Calculated properties

Formula & Space group & Theory & Result \\
\hline
ordered Mg0.5Hg0.5Se & No. 31 & r²SCAN+rVV10 & energy above hull 35 meV/atom; cohesive energy 2.82 eV/atom; density 5.79 g/cm³; formation energy with spin-orbit coupling -0.834 eV/atom \\
Ag2BaGaTe4 & No. 121 & r²SCAN+rVV10 & resistivity times mean free path along worst axis 74.5 ×10⁻¹⁶ Ω m² \\
BaF6HgK2 & No. 14 & r2SCAN & energy above hull 69 meV/atom; cohesive energy 3.82 eV/atom; density 4.58 g/cm³; formation energy with spin-orbit coupling -2.866 eV/atom \\
thorium nitride iodide & No. 129 & HSE06 & theoretical band gap 3.7 eV \\
ordered Sr0.5Ca0.5CuO2 & No. 139 & r²SCAN+U & electrons per atom (filled shells, Cu 3d) 9.2; band centre from the valence band top (filled shells, Cu 3d) -4.08 eV; electrons per atom (filled shells, O 2p) 5.3; band centre from the valence band top (filled shells, O 2p) -2.42 eV \\
LaRh3 & No. 194 & r2SCAN & colour CIELAB (L*) 84; colour CIELAB (a*) 1; colour CIELAB (b*) 6; colour CIELAB (C*) 6 \\
Na3O8P2Sc & No. 12 & r2SCAN & hole mass (along b) 2.0 m_e; hole mass (at 22° from the normal to the ab plane) 3.0 m_e; hole mass (at 16° from [10−1]) 15 m_e \\
Sr6PdPt & R-3 & r2SCAN & formation energy -0.5 eV per atom \\
AsTe5Zr4 & No. 12 & r²SCAN+rVV10 & nearest neighbours (Zr–As) 2.65 Å; nearest neighbours (Zr–Te) 2.87 Å \\
ordered CaAg2Ga1.5Al0.5 & No. 115 & r2SCAN & colour CIELAB (L*) 90; colour CIELAB (a*) -4; colour CIELAB (b*) 10; colour CIELAB (C*) 11 \\
Ti4NiCu & P4/mmm & r2SCAN & volume 15 Å³ per atom \\
CrB-type strontium monogermanide & - & r2SCAN & formation energy -0.7 eV per atom \\
LaNbO6Ti & No. 163 & r2SCAN & mean electron effective mass 6.00 electron masses \\
AsCa4ClTe2 & No. 10 & r²SCAN+rVV10 & electron density of states mass 0.54 m_e; effective density of conduction states at 300 K 1e+19 per cm³; distance to the next conduction band 0.00 eV; hole mass 0.58 m_e; hole density of states mass 0.93 m_e; effective density of valence states at 300 K 2.3e+19 per cm³ \\
AgPuSn & No. 194 & r2SCAN & permittivity at 633 nm (ε1) 0.57; permittivity at 633 nm (ε2) 20 \\
thallium(I) trithiocarbonate & No. 15 & r²SCAN+rVV10 shifted to the HSE06 gap & refractive index at long wavelengths 2.71; electronic permittivity 7.33; refractive index at 589 nm 3.11; birefringence at long wavelengths 0.363; birefringence at 589 nm 0.582; onset of direct absorption at 1 per μm 2.42 eV \\
Cs2MgSe4Zn2 & No. 12 & HSE06 & theoretical least direct gap 3.21 eV; theoretical band gap with spin-orbit coupling 3.08 eV; theoretical least direct gap with spin-orbit coupling 3.08 eV \\
AgErGe & No. 189 & r2SCAN & permittivity at 633 nm (ε1) 8.0; permittivity at 633 nm (ε2) 19 \\
CdBrF & P21/m & r²SCAN + SOC & r2SCAN gap with the coupling 3.02 eV \\
ordered Ba0.5Sr0.5HF3 & No. 15 & r2SCAN & theoretical band gap 7.8 eV \\
AlPd12Sn3 & No. 123 & r2SCAN & volume 16 Å³ per atom \\
Al6Fe5Zn & No. 65 & r2SCAN & mean Bader basin volume (Fe) 16.6 Å³; mean Bader basin volume (Zn) 15.1 Å³; mean Bader basin volume (Al) 9.6 Å³ \\
Ac2O6SnZn & No. 14 & r2SCAN & formation energy -2.8 eV per atom \\
V2O(PO4) & I41/amd & r²SCAN+U & shear modulus 93.7 GPa; Young's modulus 238 GPa; Poisson ratio 0.27; density 3.91 g/cm³; hydrostatic bulk modulus 171 GPa; universal anisotropy index 0.19 \\